Calculations on a sheet of Pd2GeO6 in C2/m (2 layers) with HLE16 yield an ionization potential (IP) of 10.20 eV.
With r²SCAN+rVV10, we obtain for the (110) surface of NaCaCoH$_6$ in No. 216 (9.8 Å slab) an ionization potential (IP) of 4.96 eV.
With r²SCAN+rVV10, we obtain for the (111) surface of Na2PdH6 in Fm-3m (8.3 Å film) an ionization potential (IP) of 5.92 eV.
With HSE12s, we obtain for the (010) surface of HfPdSi in No. 11 (3.9 Å slab) an ionization potential (IP) of 4.71 eV.
Calculations on a sheet of Nb2W2O11 in R-3m (2 layers) with rVV10 yield an ionization potential (IP) of 9.01 eV.
Calculations on the (11-20) surface of AgAlSe$_2$ in No. 166 (5.6 Å slab) with DFT (LDA) yield an ionization potential (IP) of 5.82 eV.
Calculations on the (001) surface of CsAgTeS$_3$ in No. 14 (12.2 Å slab) with DFT-HSE06 yield an ionization potential (IP) of 4.78 eV.
With WC, we obtain for the (101) surface of NaTlO$_2$ in No. 141 (4.3 Å slab) an ionization potential (IP) of 4.53 eV.